First-principles data

ordered PbSe0.8Te0.2 (P-6m2) by PET-OMat-S (machine-learned potential) -> compression modulus 36 GPa
Zr2Ir2SnAl (P-6m2) by PET-OMAD-S (machine-learned potential) -> compression modulus 162 GPa
SiS2 (P42/nmc), on the lattice of GeS2 by LDA (remark: doubtful: a control may not isolate what it is meant to, or may not be quite as described) -> compression modulus 34 GPa
Sn2SSe (R3m) by rVV10 -> compression modulus 31 GPa
AuRhS2 (P2/c), at the lattice parameters of AuCoS2 by PBEsol -> compression modulus 192 GPa
ScB6As7 (R3) by GFN1-xTB (tight binding) -> compression modulus 148 GPa
Sr3In2Ge4 (C2/m) by PET-OMAD-S (machine-learned potential) -> compression modulus 43 GPa
LiMgBN2 (I-4m2) by HSEsol -> compression modulus 90 GPa
CoNiAgCu (Pmm2) by LDA -> compression modulus 196 GPa
HgAsP (P3m1) by vdW-DF3-opt1 -> compression modulus 23 GPa
MgIn2SiO6 (R-3), at the lattice parameters of MgY2SiO6 by PBEsol -> compression modulus 153 GPa
Cr7Ni (Im-3m) by PBEsol (remark: doubtful) -> compression modulus 223 GPa
PtCo2CuAl4 (R-3m) by PET-OMat-S (machine-learned potential) -> compression modulus 156 GPa
Nb2Pt2GeSi (Pmc21) by PET-OMat-S (machine-learned potential) -> compression modulus 204 GPa
Ba6SiGeO2 (P4/mmm) by SevenNet-l3i5 (machine-learned potential) -> compression modulus 39 GPa
Li2InGaSe4 (I-42m) by PBEsol -> compression modulus 18 GPa
Al4N3P (R3m) by PET-OMat-S (machine-learned potential) -> compression modulus 140 GPa
Nb2MoRu (Fm-3m) by PBEsol -> compression modulus 250 GPa
ordered ZnS0.25Se0.75 (P3m1) by PET-OMat-S (machine-learned potential) -> compression modulus 58 GPa
Hf5C4N (Immm) by r²SCAN -> compression modulus 253 GPa
B2NP (Pmn21) by r²SCAN -> compression modulus 229 GPa
CrPt12Sn3 (P4/mmm) by SevenNet-l3i5 (machine-learned potential) -> compression modulus 205 GPa
Sc3HfCd4 (P4/mmm), on the lattice of Sc3HfZn4 by r²SCAN -> compression modulus 159 GPa
AgAuCu3In (P-3m1), P-3m1-ordered, unlike-pair fraction 100% by PET-OMat-S (machine-learned potential) -> compression modulus 111 GPa